Simulation summary

NaScZn4As4 (space group P-1) by PBEsol → unit-cell parameter a 4.048 angstrom, unit-cell parameter b 6.664 angstrom, c lattice constant 7.075 angstrom
HfSi4C5 (space group #82) by r2SCAN → unit-cell parameter a 7.076 angstrom, c lattice constant 4.524 angstrom, density 5.144 g/cm^3, average nearest-neighbor distance 1.916 angstrom, smallest interatomic separation 1.886 angstrom